| Formula | Space group | System | Functional | Remark | Result | measured |
|---|---|---|---|---|---|---|
| Mg2B | P-3m1 | (11-20) face, t_film = 6.3 Å | r2SCAN | - | mean nearest-neighbor separation 2.367 Å; geometric slab thickness excluding atomic radii 5.100 Å; minimum distance between any two atoms 1.609 Å | - |
| tetragonal Heusler FeRh2Sn | - | (100) face, t_film = 4.1 Å | r2SCAN | - | work function 4.46 eV | - |
| VPt3 | P63/mmc | - | r2SCAN | - | lattice parameter along the a axis 5.503 Å; unit-cell edge length c 4.491 Å; theoretical density 17.94 g/cm³; mean nearest-neighbor separation 2.716 Å; minimum distance between any two atoms 2.709 Å | - |
| MgMnBi2S4Br2 | C2/m | (010) face, t_film = 7.8 Å | HISS | not the ground state | computed energy band gap 3.06 eV | - |
| beta-quartz silicon(IV) oxide | - | - | PBEsol | - | heat of formation -2.88 eV per atom | SiO2 (phase not stated): formation enthalpy = -911 kJ/mol, or -3.15 eV/atom |
| Sr2Rh4InAs3 | P-4m2 | neutral vacancy on the Rh sublattice (V(Rh)) (site 2 of 3), 30-atom supercell | r²SCAN+D3(BJ) | - | DOS near E_F (about ±0.4 eV) 0.556 states/eV per atom | - |
| Ta2NbWS8 | P-6m2 | - | r²SCAN+rVV10 | - | lattice parameter along the a axis 3.288 Å; unit-cell edge length c 24.69 Å | - |
| Pb7S5SeTe | Imm2 | neutral vacancy on the Pb sublattice (V(Pb)) (site 2 of 7), 28-atom supercell | r2SCAN | - | mean outward NN displacement Δr around the defect 0.112 Å; max. displacement of host atoms 0.520 Å | - |
| Ca2SeTe | P4/mmm | neutral Ca vacancy (next to 2 Se and 4 Te), 32-atom cell | rev-vdW-DF2 | - | maximum atom-resolved spin moment 0.000 μ_B | - |
| NbW2Mo8 | C2/m | - | PET-OMat-S (machine-learned potential) | - | heat of formation -0.04 eV per atom | - |
| AuAgSb | F-43m | (110) surface, 9.1 Å film | optB86b-vdW | doubtful: it includes the strain energy of another functional's geometry | surface energy 0.71 J m⁻² | - |
| Au2Cu | I4/mmm | - | r2SCAN | - | DOS near E_F (about ±0.2 eV) 0.256 states/eV per atom; average Fermi velocity 11.06 10⁵ m/s | - |
| KFeMo2O8 | P-3m1 | - | r2SCAN | - | maximum atom-resolved spin moment 4.076 μ_B | - |
| Cs2Mn3Te4 | Ibam | neutral vacancy on the Mn sublattice (V(Mn)) (site 2 of 2), 36-atom cell, μ_i = μ_i(pure element) | r²SCAN+rVV10 | not the ground state; doubtful: it includes the strain energy of another functional's geometry | ΔE_f 2.00 eV | - |
| Zn2SeTe | P3m1 | Ga substituting for Zn (next to 1 Se and 3 Te), 1 in 18 | PBEsol | - | computed largest energy gap near the Fermi level 0.509 eV; computed electronic gap between occupied and empty levels 0.000 eV | undoped ZnSe0.5Te0.5 (alloy, F-43m): band gap = 2.3 eV |
| Mo2RuNiSi2 | R3m | - | HSE06 | - | DOS near E_F (about ±0.4 eV) 0.351 states/eV per atom; spin polarisation near the Fermi level 79.86 %; maximum atom-resolved spin moment 1.216 μ_B | - |
| Zr3RuZn2 | P-3m1 | (10-10) surface, 8.0 Å film | HSE06 | - | work function 3.90 eV | - |
| Ba2VS4 | P21/m | neutral vacancy on the Ba sublattice (v(Ba)) (11-fold site), 28-atom supercell | HSE06 | - | total spin moment m_s of the cell 2 μ_B; maximum atom-resolved spin moment 1.013 μ_B | - |
| Cu2GeTe3 | Cm | Mg substituting for Cu, 1 in 10 | PBEsol | - | DOS near E_F (about ±0.4 eV) 0.237 states/eV per atom | - |
| Sc2O | I41/amd | - | MACE-MPA-0 (machine-learned potential) | - | heat of formation -2.06 eV per atom | - |
| Hf3Pt2PdZnIn2 | Cm | neutral Zn-on-Hf antisite defect (Zn(Hf)) (13-fold site), 27-atom cell, μ_i = μ_i(pure element) | r2SCAN | doubtful: a label or description may not fit the structure that was computed | ΔE_f 1.65 eV | - |
| wurtz-stannite CZSiS | - | Bi atom occupying a Zn lattice site (Bi(Zn)), 1 in every 4 substituted | PBEsol | doubtful | computed largest energy gap near the Fermi level 0.699 eV | undoped Cu2ZnSiS4 (wurtz-stannite, Pmn21): band gap = 2.99 eV (indirect, E perpendicular to c, extrapolated to 0 K) |
| InAlTe3 | P21/c | (010) face, t_film = 4.1 Å | PBEsol | - | surface energy 0.27 J m⁻² | - |
| K2NiF4-type dibarium stannate | - | Pd atom occupying a Sn lattice site (Pd(Sn)), 1 in every 5 substituted | r²SCAN+D3(BJ) | - | substitution energy 4.34 eV | - |
| Sc2S3 (discandium trisulfide) | Fddd | - | SG4 | - | computed largest energy gap near the Fermi level 0.801 eV; computed electronic gap between occupied and empty levels 0.801 eV | band gap = 2.8 eV |
| Au3Ag2Sn2 | C2/m | (110) surface, 7.6 Å film | r2SCAN | - | computed energy band gap 0.00 eV | - |
| Hg2Zn5Se2Te5 | P1 | Ga atom occupying a Hg lattice site (Ga(Hg)) (next to 4 Te), 1 in every 4 substituted | HSE06 | - | computed largest energy gap near the Fermi level 1.010 eV; computed electronic gap between occupied and empty levels 0.000 eV | - |
| CaPd12 | P6/mmm | Cd atom occupying a Pd lattice site (Cd(Pd)) (15-fold site), dopant: Cd, 8.33% | optB86b-vdW | doubtful | DOS near E_F (about ±0.4 eV) 1.305 states/eV per atom | - |
| YNi2Al2 | I4/mmm | - | PET-OMat-S (machine-learned potential) | - | heat of formation -0.60 eV per atom | - |
| SrAl | R-3m | (11-20) face, t_film = 8.9 Å | PBEsol | - | surface energy 0.73 J m⁻² | - |
| Cr5Co | Cmmm | - | PBEsol | doubtful | volume 11.1 Å^3/atom | - |
| PtPd4Ag4 | I4/mmm | - | EAM (force field) | - | c44 64.74 GPa; Voigt-Reuss-Hill Poisson ratio ν_VRH 0.370; isotropic aggregate V_P 4.056 km s⁻¹; speed of sound (shear waves, polycrystal) 1.843 km s⁻¹; elastic-constant Debye temperature T_D 247.7 K | - |